Calculated properties

| formula | space group | system | theory | remark | magnetic moment [μB/atom] | experimental value |
|---|---|---|---|---|---|---|
| BaTiNiAs2(100) slab | I-4m2, tetragonal | 6.0 Å thick | r2SCAN+rVV10 | - | 0.2 | - |
| Nb2FeGa3(10-10) slab | P63/mmc, hexagonal | 4.4 Å thick | SOGGA | - | 0.2 | - |
| FeCo8 | I4/mmm, tetragonal | - | PBEsol | - | 1.7 | - |
| Ba2MnO4 | I4/mmm | (100) surface, 9.8 Å film | vdW-DF-cx | not the ground state | 0.4 | - |
| ZrTiAg | - | film, in (101) orientation,, ~10 Å thick, outermost Ag replaced by Au | HSE06 | - | 0.2 | - |
| RbCrF6 | R-3 | (11-20) surface, 7.5 Å film | r2SCAN | - | 0.1 | - |
| Co | P6/mmm, hexagonal | - | optPBE-vdW | - | 1.6 | Co (P63/mmc): saturation moment per atom 1.716 μB |
| MnFeNi2 | R3m, rhombohedral | - | PBEsol | doubtful | 0.1 | - |
| Cr2AlC(11-20) slab | R3m, rhombohedral | 5.6 Å thick | r2SCAN | doubtful | 0.5 | - |
| ThCr2Si2-type RbCo2Se2 | I4/mmm | (100) surface, 7.6 Å film | r2SCAN+rVV10 | - | 1.0 | - |
| Cs4RuO4 | I4/m | (001) surface, 5.9 Å film | PBEsol | not the ground state | 0.2 | - |
| Heusler TiCo2Sn | - | - | PBEsol | - | 0.5 | saturation moment per atom 0.482 μB (L2_1) |
| V2Mn3CoSi2 | R3m | (11-20) surface, 5.9 Å film | PBEsol | doubtful | 0.4 | - |
| YMnSiN | - | (100) film, about 7 Å thick (on the ordered crystal's own axes) | PBEsol | - | 0.5 | - |
| HfTi2VSe8 | P2/m, monoclinic | - | r2SCAN | - | 0.1 | - |
| ordered CoGa0.8Al0.2(101) slab | P4/mmm, tetragonal | 11.1 Å thick | LDA | doubtful | 0.1 | - |
| TiCo3 | - | film, in (0001) orientation,, ~8 Å thick, outermost Ti replaced by Pt | PBEsol+SOC | doubtful | 0.9 | - |
| Rb2CdNiF6 | Fm-3m, cubic | - | B1WC | not the ground state | 0.2 | - |
| MnFe7Pd6Ni2 | C2 | - | HSE06 | - | 1.9 | - |
| Co3CuAl2(11-20) slab | P3m1, trigonal | 3.9 Å thick | r2SCAN | - | 0.9 | - |
| MgCoO3(0001) slab | R-3, rhombohedral | 18.0 Å thick | HSE03 | - | 0.2 | - |
| YFeCrSi2 | I-4m2 | (100) surface, 7.7 Å film | WC | - | 0.7 | - |
| orthorhombic YVO3(100) slab | - | 11.2 Å thick | PBEsol | - | 0.4 | - |
| NbCr2Se6 | C2/m | - | rVV10 | - | 0.6 | - |